DFT results

Q: What does MACE-MPA-0 (machine-learned potential) give for V$_{2}$Nb$_{2}$Ge$_{3}$ [R$\bar{3}$m]?
A: The heat of formation is 0.04 eV/atom.

Q: What does r2SCAN+D3(BJ) give for Pd$_{3}$V$_{2}$S$_{8}$ [P$\bar{3}$m1]?
A: The heat of formation is -0.72 eV/atom.

Task: estimate the rev-vdW-DF2 result for CuNCO [R-3].
Answer: heat of formation 0.24 eV/atom

Q: What does r²SCAN give for Cu$_{2}$CdGeTe$_{4}$ [Ama2]?
A: The heat of formation is -0.21 eV/atom.

Task: estimate the MACE-MPA-0 (machine-learned potential) result for Ti$_{2}$FeN [R$\bar{3}$m] (remark: doubtful: it relaxed to a cell whose proportions differ from the given one's by over 8%).
Answer: heat of formation -0.92 eV/atom

Q: What does vdW-DF2 give for Sn5Pb2Si3 [Imm2]?
A: The heat of formation is 0.20 eV/atom.

Task: estimate the HSE result for Co$_{2}$CuAl$_{4}$ [I4/mmm].
Answer: heat of formation 0.11 eV/atom

Q: What does MACE-MPA-0 (machine-learned potential) give for YRh2GeP [I4mm]?
A: The heat of formation is -1.03 eV/atom.

Task: estimate the RPA@r2SCAN result for AlB$_{3}$N$_{2}$As$_{2}$ [Pmm2].
Answer: heat of formation 0.14 eV/atom

Q: What does GGA-PBEsol give for Cs$_{2}$SiH$_{6}$ [Fm$\bar{3}$m]?
A: The heat of formation is -0.26 eV/atom.

Q: What does GGA-PBEsol give for Rb2PbI4 [C2/m]?
A: The heat of formation is -1.29 eV/atom.

Q: What does vdW-DF-cx give for In$_{2}$Ga$_{7}$ [P$\bar{3}$1m] (remark: doubtful: it includes the strain energy of another functional's geometry)?
A: The heat of formation is 0.03 eV/atom.